With rev-vdW-DF2//r2SCAN+rVV10, we obtain for the etch step (*O)2Si(OH)2 + HCOOH(g) → (*O)Si(OCHO)(OH)2 + *OH (HCOOH breaking the Si-O back bond; once the site has reacted with 1 H2O) on hydroxylated α-cristobalite SiO2(101) (4.9 OH/nm², single silanols) (in-plane cell area of 1.63 nm²) (remark: not checked against measurements) a pre-reaction adsorption energy (negative = favorable) of -0.83 eV, a relative energy of the product (separated reactants = 0) of 0.05 eV and a reaction energy at the most favourable site found (product relative to separated reactants) of -0.24 eV.
With B2GP-PLYP-D3(BJ)//ωB97X-D3(BJ), we obtain for Br⁺ fragment ion production via e⁻ + MoBr(CO)4 → Mo(CO)4 + Br⁺ + 2e⁻ in the gas phase (remark: not checked against measurements) a thermochemical reaction threshold ΔE(0 K) of 14.15 eV.
Calculations on a Si atom (bonded to 3 H and N, and to O of the surface) of intact adsorbed trisilylamine on amorphous InGaZnO4 with a surface OH density of 6.9 nm⁻² (adsorbed at a surface density of 0.86 × 10¹⁴ per cm²) with r2SCAN ΔSCF on r2SCAN+rVV10 geometries (remark: its lab check passed, but had no case like this; one small patch, and a learned potential made the glass; the surface is metastable, as it has a lower form; at best metastable, as a reacted form is lower) yield a Si 2p3/2 core ionization energy (relative to the vacuum level of the surface with no adsorbate, calibrated using one experimental peak) of 105.77 eV.
Calculations on Li on Si's site in 4H-SiC [P63mc] (4H polytype, quasi-cubic (k) Si site, charge -3, no free-carrier scattering, averaged over directions) with HSE06 (partly with r2SCAN force constants) + T-matrix and Boltzmann transport (remark: the same calculation in r2SCAN missed its lab check on dopants that give free carriers; the defect's scattering is probably a little low) yield a 300 K lattice thermal conductivity at a defect density of 1E17 cm-3 of 471 W/(m·K), a kL (300 K, defect conc. 1e18 cm⁻³) of 467 W/(m·K), a κL at room temperature with 1 × 10¹⁹ defects/cm³ of 436 W/(m·K), a lattice thermal conductivity at room temperature for a defect concentration of 1 × 10²⁰ cm⁻³ of 296 W/(m·K) and a lattice thermal conductivity (LTC) with 1 × 10^21 defects/cm^3 at room temperature of 123 W/(m·K).
Calculations on the V_Si defect in β-Si3N4 (q = -1, S = 1/2, approximately C1 symmetry) with HSE yield a sum of N atomic spin populations of 0.98 electrons and a sum of Si atomic spin populations of 0.02 electrons.
Calculations on H at the Σ3 (111)[1-10] STGB in bcc Mo (interstitial segregant, 1.45 atoms/nm² of boundary) with PBEsol + Landauer transport (remark: the same calculation in r2SCAN missed its lab check on pure metals' clean boundaries) yield a ΔRA relative to the clean boundary of 0.053 fΩ m², a specific resistance of 0.823 fΩ m², a mean electron reflectance of 50.8 % and an areal Landauer conductance of 0.6165 ×10¹⁵ S/m².
Calculations on the sublimation 1/2 Zn2(C11H17)2(s) → ZnC11H17(g) (C11H17 has SMILES CCc1c(C)c(C)[c-](C)c1C) (crystal of discrete molecules packed in P-1, 2 f.u. in the primitive cell) with rev-vdW-DF2 (remark: this method missed its lab check on differences between like compounds; this functional's sublimation energies depend on the pseudopotentials) yield an energy of sublimation in the static-lattice approximation of 217.1 kJ mol⁻¹ and a Δ_subH at 298 K (approximated by static Δ_subE − 2RT) of 212.2 kJ mol⁻¹.
With HSE, we obtain for one added water molecule (whole or as two hydroxyls) in amorphous In-Ga oxide (In:Ga = 1:2) (at a site beside a void where it rests at charge 0 as two hydroxyls, with O bonded to In at 2.20 Å, In at 2.42 Å, In at 2.51 Å, and O bonded to Ga at 1.94 Å, Ga at 2.00 Å) (remark: a learned potential made the glass; not checked against measurements, and a related check on crystals missed; one site in one model) an energy of the dissociated state (two OH groups) relative to the molecular state of -0.15 eV.
With RPBE on r2SCAN+rVV10 geometries, we obtain for a capacitor at V = 0 (film: wurtzite Al0.67Sc0.33N (0001), both electrodes: TiC (111) with C termination) (monodomain film with 8 cation planes, chemically ordered with the minority cation in zigzag chains, lattice mismatch taken up by straining the rocksalt TiC) (remark: not checked against measurements; the electrode is strained by up to 7.1%; an electrode reconstructed; an interface reacted; a band edge is near the Fermi level in r2SCAN+rVV10, so carriers may spill into the film) an out-of-plane electric field E_film (negative if opposed to the polarization P) of -8.1 MV/cm.
Calculations on Y-substituted wurtzite Al0.75Sc0.25N (16.7% cation-site substitution) ((0001) thin film, +3% epitaxial strain, one Al28Sc12Y8N48 SQS supercell, lowest unconstrained path found for ferroelectric switching of 48 f.u.) with GGA-PBEsol (remark: not checked against measurements) yield a ferroelectric switching barrier of 27.3 meV per formula unit.
Calculations on a single Rh adatom at a B-type step on Rh(111) with Ag in every other edge site with transition-state theory on r2SCAN+rVV10 with PBEsol's prefactor (remark: this method missed its lab check on barriers; the adatom is metastable, as it's lower once it enters or rearranges the surface; the slab's magnetism may be an artefact; the added element's arrangement is assumed; the prefactor is assumed, and may be tenfold off) yield an exchange-mediated step-descent rate per path, 25 °C of 4.2e+08 s⁻¹, an exchange-mediated step-descent rate per path, 100 °C of 2.3e+09 s⁻¹, an exchange-mediated step-descent rate per path, 250 °C of 1.6e+10 s⁻¹ and an exchange-mediated step-descent rate per path, 400 °C of 4.8e+10 s⁻¹.
With r2SCAN+rVV10, we obtain for the etch step *Al + *OH + HCl(g) + H2O(g) → *Al-Cl + H2O(g) + H2O(g) (HCl turning OH into H2O, with H2O as the proton's relay) on amorphous Al2O3 (7.2 OH/nm²) (cell area 1.11 nm²) (remark: not checked against measurements; a barrierless path may exist; a higher saddle may lie on the way; one patch of a glass that a learned potential made; other bonds change too; the saddle covers only a later part of the step; the saddle covers only part of the step; the saddle may be that of another motion; the surface is metastable, as it has a lower form) a reverse barrier from the adsorbed products of 0.26 eV.